First-principles data

At the r²SCAN level, Be12 Ta1 in I4/mmm shows a colour CIELAB (L*) of 77, a colour CIELAB (a*) of -2, a colour CIELAB (b*) of 7 and a colour CIELAB (C*) of 7.
At the r2SCAN shifted to the HSE06 gap level, F7 K2 Mg2 Rb1 in I4/mmm shows a refractive index at long wavelengths of 1.42, an electronic permittivity of 2.01, a refractive index at 589 nm of 1.42, a birefringence at long wavelengths of 0.000, a birefringence at 589 nm of 0.000 and a Abbe number of 120.
According to r²SCAN, F2 Ge1 Mn2 Te2 in P-4m2 has a sizes of spin moments (with spin-orbit coupling, Mn) of 4.26 μB.
According to r²SCAN, Ag1 Mg2 N1 in Cmcm has a resistivity times mean free path along worst axis of 140 ×10⁻¹⁶ Ω m².
At the r²SCAN level, Pt8 W1 Zn2 in C2/m shows a states at the Fermi level per eV per atom of its element (W 5d) of 0.81, a states at the Fermi level per eV per atom of its element (Pt 5d) of 0.64 and a states at the Fermi level per eV per atom of its element (Zn 3d) of 0.013.
According to r²SCAN, Al8 Cr4 Lu1 in I4/mmm has a field gradient Vzz (Lu) of 10.9 ×10²¹ V/m², a field gradient's asymmetry (Lu) of 0.00, a quadrupole coupling size (Lu) of 918 MHz, a highest NQR line (Lu) of 197 MHz, a field gradient Vzz (Cr) of -3.34 ×10²¹ V/m² and a field gradient's asymmetry (Cr) of 0.07.
At the r²SCAN level, Bi1 Hf12 In3 in P4/mmm shows a unscreened plasma energy of free electrons of 2.86 eV, a least unscreened plasma energy over polarisations of 2.48 eV, a lowest plasmon of 16.64 eV, a plasmonic quality −ε1/ε2 at 633 nm of 0.26, a sunlight absorbed by an opaque piece of 39 % and a daylight through a 10 nm film of 24 %.
At the r²SCAN level, Ni3 Sc2 Si2 in Pbam shows an interband ε2 (0.5 eV) of 3.6, an interband ε2 (0.75 eV) of 24, an interband ε2 (1 eV) of 32, an interband ε2 (1.25 eV) of 33, an interband ε2 (1.5 eV) of 33 and an interband ε2 (2 eV) of 23.
At the r2SCAN+rVV10 shifted to the HSE06 gap level, Cs2Ca3Br8 in C2/m shows a refractive index at long wavelengths of 1.66, an electronic permittivity of 2.76, a refractive index at 589 nm of 1.69, a birefringence at long wavelengths of 0.006, a birefringence at 589 nm of 0.006 and a Abbe number of 36.
At the r²SCAN level, Ag3 La3 Pd1 in Imm2 shows an absorption of a small sphere in water (400 to 700 nm) of 26 μm²/μm³ and an absorption of a small sphere in water (700 to 1350 nm) of 6.1 μm²/μm³.
According to r²SCAN, Ba1 In1 Nb1 O5 in C2/c has a mean electron mass of 0.63 m_e.
According to r²SCAN, Au2 In3 Sn1 in R3m has an interband ε2 (3 eV) of 9.1 and an interband ε2 (5 eV) of 3.5.